PBE predicts that the (112̄0) facet of hexagonal yttrium monotelluride (YTe) (space group P6₃/mmc) (film 4.2 angstroms in thickness) has a vacuum work function of 3.6 eV.
HSEsol gives an ultrathin sheet of ordered ZrS₀.₅SeTe₀.₅ a theoretical band-gap energy of 0.7 eV.
PBE+D4 predicts that an ultrathin sheet of rhombohedral gallium monosulfide (GaS) (space group R3̄m) (2L) has a CBM effective mass of 0.20 m_e.
SevenNet-0 (machine-learned potential) gives monoclinic ordered In₀.₂₅Ga₀.₇₅As₀.₂₅P₀.₂₅Sb₀.₅ (space group Cm) a polycrystalline longitudinal elastic wave velocity vl of 3.678 km/s, an aggregate shear-wave velocity VS of 1.877 km/s and a Debye temperature (elastic) of 207.7 K.
EAM (force field) gives the orthorhombic W₂Ag (001) surface (space group Fmmm) (film 13.9 angstroms in thickness) a surface energy per unit area of 3.1 J m-2.
r2SCAN predicts that rhombohedral ordered PbS₀.₇₅Se₀.₂₅ (space group R3̄m) has a theoretical minimum direct band gap of 0.546 eV.
Measurements on SnS (Pnma) find an ionisation energy of 4.71 eV (single crystal, 300 K, XPS). r2SCAN gives the orthorhombic stannous sulfide (010) surface (space group Pnma) (film 8.0 angstroms in thickness) a VBM depth below vacuum of 5.2 eV.
PBEsol gives the epsilon-Au₃In (100) surface (film 7.1 angstroms in thickness) a mean nearest-neighbor separation of 2.908 Å, a geometric slab thickness excluding atomic radii of 5.052 Å and a closest atom–atom distance of 2.871 Å.
PET-MAD-S 1.6 (machine-learned potential) gives In3GaSb4 (space group Cm) a Hill shear modulus of 22.39 GPa, an E_VRH of 57.37 GPa, a νH of 0.281, a Vickers hardness (empirical model) of 3.381 GPa, a polycrystalline longitudinal elastic wave velocity vl of 3.625 km/s and an aggregate shear-wave velocity VS of 2.000 km/s.
PBEsol predicts that the rutile germanium(IV) oxide (110) surface (film 6.3 angstroms in thickness) has an E_vac − E_CBM of 6.2 eV.
PBEsol predicts that Al2Si2O7 (space group C2/c) has a cell volume per atom of 11 Å³/atom.
PBEsol predicts that a neutral platinum monovacancy (VPt) in tetragonal PtNiSi₂ (space group P4mm) (simulation box of 32 atoms) has a DOS near EF (about ±0.4 eV) of 0.282 states/eV per atom.
PBE predicts that the (100) surface of WMo2Ni2 (space group C2/m) (4.0 Å film) has a DOS near EF (about ±0.2 eV) of 1.120 states/eV per atom.
HSE06@PBE predicts that the tetragonal Ba₂HfO₄ (001) surface (space group I4/mmm) (film 6.8 angstroms in thickness) has a VBM depth below vacuum of 4.8 eV.
revTPSS gives a neutral phosphorus monovacancy (VP) (next to 6 In) in trigonal In₂AlP₃ (space group P3̄m1) (vs. pure elements, 24 atoms/cell) (remark: doubtful: it includes the strain energy of another functional's geometry) an energy of formation of 0.2 eV.
PBEsol predicts that the orthorhombic VNbS₄ (100) surface (space group Cmmm) (film 16.4 angstroms in thickness) has a surface energy per unit area of 0.5 J m-2.
HSE06@PBE predicts that rhombohedral Ga₂LuAlO₆ (space group R3) has a theoretical band-gap energy of 5.2 eV.
r2SCAN gives a silicon-on-antimony substitution (SiSb) in trigonal Ge₂SbGaTe₅ (space group P3m1) (substitution level 1/4) a DOS near EF (about ±0.4 eV) of 0.303 states/eV per atom.
r²SCAN+rVV10 gives monoclinic Zr₃MoC₄ (space group C2/m) (remark: doubtful: it includes the strain energy of another functional's geometry) an enthalpy of formation of -0.8 eV atom⁻¹.
LAK gives a neutral native iron interstitial (Feᵢ) in tetragonal LaFeSi (space group P4/nmm) (simulation box of 24 atoms) a DOS near EF (about ±0.4 eV) of 0.739 states/eV per atom.
PBE gives trigonal TiMo₂PtS₈ (space group P3m1) (remark: doubtful) a DOS near EF (about ±0.4 eV) of 0.320 states/eV per atom.
Experiment gives Se (P3121) a mean surface energy of 0.291 J/m² (sessile drop). PBEsol gives the (110) facet of orthorhombic elemental selenium (Se) (space group Pbam) (film 7.2 angstroms in thickness) (remark: doubtful: differences from other cells or methods may come from unequal k-meshes, smearings or other settings) a surface energy per unit area of 0.1 J m-2.
rev-vdW-DF2 gives an ultrathin sheet of orthorhombic germanium(II) sulfide (space group Pnma) (3L) a cleavage energy of 0.5 J m-2.
LDA predicts that the tetragonal ordered Ge₀.₅Si₀.₅O₂ (110) surface (space group I4₁md) (film 4.3 angstroms in thickness) has an E_vac − E_CBM of 5.8 eV.